Calculated properties

CaLa2Te3 in P-3m1, (10-10) surface, 3.9 Å film by HSE06 → vacuum work function 3.7 eV
CuFeSb (11-20) in R3m, #160, t_film = 4.1 Å by SOGGA → vacuum work function 4.4 eV
Sc4Pd2AgIn (10-10) in R-3m, #166, t_film = 5.5 Å by r²SCAN → vacuum work function 3.5 eV
La2ScGe2, (100) film, about 8 Å thick (on the ordered crystal's own axes), with Ce for the outermost La by PBEsol → vacuum work function 2.9 eV